First-principles data

| formula | case | theory | remark | zirconium 3d5/2 ionisation energy referred to the adsorbate-free surface's vacuum level after calibration against a single measured line [eV] |
|---|---|---|---|---|
| ZrO₂(1̄11) (monoclinic, clean surface) | surface Zr atom (bonded to 6 O, and to Cl of the adsorbate; 1.3 Å below the adsorbate-free surface's top heavy atom) beside reacted HCl (split into Cl (on Zr) and H (on O)), 0.75 nm⁻² coverage | HSE06 ΔSCF on r²SCAN+rVV10 geometries | its lab check passed, but had no case like this; its calibration, in a metal, may not carry over; other products may be lower; less sure for a transition metal in a compound | 186.83 |
| α-cristobalite SiO2(101) with 4.9 single silanols per nm² | Zr atom (in C7H12NOZr; bonded to O, N and 5 C, and to O of the surface) of the adsorbed product of the step O-Zr(C5H5)(NMe2)2* + H2O → O-Zr(C5H5)(NMe2)(OH)* + HNMe2 (earlier: ZrCp(NMe2)3 binds at O-H and loses NMe2 as HNMe2), coverage 0.61 per nm² | HSE06 ΔSCF on r²SCAN+rVV10 geometries | its lab check passed, but had no case like this; its calibration, in a metal, may not carry over; the product may have lower forms; less sure for a transition metal in a compound | 186.81 |